We ran transition-state theory on r2SCAN-D4//PBE0-D3(BJ) on the gas-phase reaction PH2(nPr) → PH3 + propene (remark: not checked against measurements) and found that its log10 of the high-pressure rate constant in s⁻¹ (200 °C) is -16.0, its log10 of the high-pressure rate constant in s⁻¹ (300 °C) is -10.8 and its log10 of the high-pressure rate constant in s⁻¹ (400 °C) is -7.1. When the dissociation of adsorbed CFO into adsorbed CF and O on Rh(211) is calculated with harmonic transition-state theory on optB88-vdW//rev-vdW-DF2 (remark: the same calculation in rev-vdW-DF2 missed its lab check on barriers), the log10 of the forward rate constant in s⁻¹ (200 °C) is -1.0, the log10 of the forward rate constant in s⁻¹ (300 °C) is 1.3, the log10 of the forward rate constant in s⁻¹ (400 °C) is 2.9 and the log10 of the backward rate constant in s⁻¹ (300 °C, per site at unit coverages) is 1.1. We ran HSE06 ΔSCF on r2SCAN+rVV10 geometries on a surface O atom (bonded to Si, and to Al of the adsorbate; level with the adsorbate-free surface's top heavy atom; one of 2 alike) beside the adsorbed product of the step O-H* + O-AlCl2* → (O)2AlCl* + HCl (earlier: AlCl3 monomer binds at O-H and loses Cl as HCl) on Si(100)-(2×1), with one OH and one H on each dimer, and every OH on the same side of the row (coverage 0.85 per nm²) (remark: its lab check passed, but had no case like this; the product may have lower forms) and found that its core-level O 1s binding energy (from the vacuum level of the adsorbate-free surface, calibrated to one measured line) is 535.66 eV. We ran HSE06-D3//r2SCAN+rVV10 on OH adsorbed on α-cristobalite SiO2(101) with 2.4 OSiMe3 and 2.4 OH per nm² (coverage 0.61 per nm², reacted: OH2 (with H from the surface, unbound)) (remark: not checked against measurements; one of several forms of this termination; other products may be lower) and found that its reactive adsorption energy from the gas (negative if exothermic) is -1.41 eV. We ran r2SCAN+rVV10 on one N2 molecule in amorphous carbon hydrogenated to 36 at.% H (model composition C96H54) (saddle point at one simulation cell's bottleneck, 25-membered C ring, centred 1.52 Å from the closest atom of the pristine glass, closest contact N···H 2.10 Å) (remark: the glass is a bond-switching model; for the intact gas, which may also react with the glass) and found that its Bader charge of the molecule is -0.10 e, its bond length in the molecule is 1.116 Å, its largest displacement of an atom of the glass is 0.81 Å and its strain energy of the glass is 0.89 eV. When MoF6 + H2O2 → Mo(OOH)F5 + HF (gas-phase protonolysis) is calculated with ωB97X-D3(BJ), the reaction entropy at 298 K and 1 bar is -9.5 J/(mol K) and the zero-point contribution to the reaction enthalpy is -4.0 kJ/mol. We ran PBE0-D3(BJ) on the gas-phase reaction Sr(MeCp)2 → Sr(MeCp) + MeCp (remark: not checked against measurements) and found that its bond dissociation enthalpy at 298 K is 348.0 kJ/mol and its reaction entropy at 298 K and 1 bar is 189 J/(mol K). When a Ga atom (bonded to 4 O at 1.83 to 1.86 Å) (the lower in coupling of 2 such) in reduced-density amorphous InGaZnO4 (ρ = 5.53 g cm⁻³) (defect-free, melt-quenched sample 4) is calculated with HSE06 on r2SCAN geometries (remark: such values missed their lab check; a learned potential made the glass), the quadrupole coupling C_Q of ⁷¹Ga is -12.6 MHz. We ran r2SCAN+rVV10 + transition-state theory with a kT/h prefactor on a Si dangling bond (backed by two Si and one O) near the interface of HfO2 on Si(001) (0.4 Å into the Si from interface 1, the upper (001) face of Si against HfO2, total charge 0, reaction: Si• + HF → Si-F + H) (remark: one path at one site in one model; the released atom ends up bonded, not free; an end point may not be fully relaxed; more than one step, with one saddle converged; not checked against measurements) and found that its log10 of the zero-point-corrected reverse rate per second (at 125 °C) is -4.6 and its log10 of the zero-point-corrected reverse rate per second (at 400 °C) is 2.8. We ran DLPNO-CCSD(T)/CBS//B3LYP-D4 plus ωB97M-V/SMD solvation on the Si–N bond-breaking reaction between HF2⁻ and a cluster mimicking silicon nitride (Si(NH2)2F-NHSiH3) under aqueous conditions (with 3 extra explicit water molecules and 1 M etchant, via an associative route) (remark: this method missed its lab check) and found that its Gibbs energy of the third intermediate relative to the separated reactants (adduct, 25 °C) is 3.8 kJ/mol, its Gibbs energy of the fourth transition state relative to the separated reactants (H transfer, 25 °C) is 21.7 kJ/mol, its Gibbs energy of the fourth intermediate relative to the separated reactants (adduct, 25 °C) is 18.4 kJ/mol, its Gibbs energy of the fifth transition state relative to the separated reactants (Si-N breaks, 25 °C) is 21.9 kJ/mol and its Gibbs energy of the product complex relative to the separated reactants (25 °C) is -46.8 kJ/mol. We ran optB88-vdW//PBE0-D3(BJ) on the gas-phase reaction SiI3N(C(CH3)(NCH(CH3)2))(CH(CH3)2) → CH3CH(CH3)NC(CH3)NC(CH3)CH3 + SiHI3 (remark: not checked against measurements) and found that its reaction enthalpy at 298 K is 152.8 kJ/mol. When an O atom (bonded to 1 Ti at 2.25 Å and 4 Hf at 2.27 to 2.50 Å; 2.2 Å into the monoclinic HfO2(010) from the electrode's outer plane) in a stack of monoclinic HfO2(010) between TiN(001) electrodes is calculated with LAK ΔSCF on r2SCAN geometries (remark: atoms' shifts narrowly missed their lab check; one small model of the interface; the stack has a lower, rebuilt form; the oxide's binding energies are probably too high), the core-level O 1s binding energy (from the Fermi level, calibrated to one measured line) is 531.44 eV. When gaseous ZrMe⁺ (triplet, cation of: methylzirconium) is calculated with PBE0-D3(BJ)//ωB97X-D3(BJ) (remark: the singlet is spin-contaminated, so the true gap is probably about twice this), the electronic energy of the singlet relative to the triplet is 0.22 eV. We ran HSE06 on a Ga vacancy near the interface of Al2O3 on GaN(0001) (6.1-Å depth in GaN relative to interface 1, (0001) (Ga-polar) GaN face adjoining Al2O3, bonded to 4 N atoms) (remark: one site in one model; this method missed its lab check) and found that its effective correlation energy U (charge -1) is 0.41 eV. We ran r2SCAN on PBEsol geometries on structurally amorphous Ti54C36N10 (melt-and-quench method) (remark: some light atoms bonded to each other; a learned potential made the glass) and found that its rough share of the projected density of states at the Fermi level (on Ti) is 93 %, its rough share of the projected density of states at the Fermi level (on C) is 5 % and its rough share of the projected density of states at the Fermi level (on N) is 2 %. We ran RPBE at r2SCAN's lattice on the vacancy–H complex (Va_Se–H_i) in ZnSe (charge +1, C2v symmetry, local vibrational mode: the 2nd highest of 3, a bend or wag of H across its bonds to Zn and Zn) and found that its harmonic wavenumber (64-site cell, one k-point) is 797 cm-1.